Computed values

When the band of the Si-O stretch of OH bonded to Si (mixed with the bend of OH bonded to Si; motion of the slab's own bonds; 9 modes per cell) at the reacting site before the step O-H* + Hf(OMe)4 → O-Hf(OMe)3* + MeOH on hydroxylated α-cristobalite SiO$_{2}$(101) (single silanols, 4.9 OH/nm²) (in-plane cell area of 1.6 nm²) is calculated with r2SCAN+rVV10, the mean length of the bonds involved in the stretch is 1.630 Å, the Cartesian force constant of the bonded pair projected onto the bond axis is 26.3 eV/Å² and the band composition (share of the assigned motion) is 54 %.